First-principles data

bcc Mo, vacancy-assisted diffusion of substitutional manganese on molybdenum sites, path: the lowest for long-range travel | DFT-PBEsol (remark: a rival form or path lies close; a doubtful electronic state; this method missed its lab check) | lowest migration barrier over all orientations with uniaxial stress along [100] giving -1% strain 1.121 eV | lowest migration barrier over all orientations with uniaxial stress along [100] giving +1% strain 1.136 eV
face-centered cubic Ir, N_i diffusion, path: the lowest for long-range travel | DFT-PBEsol (remark: it may have changed its form; this method missed its lab check) | lowest migration barrier over all orientations with uniaxial stress along [100] giving -1% strain 2.069 eV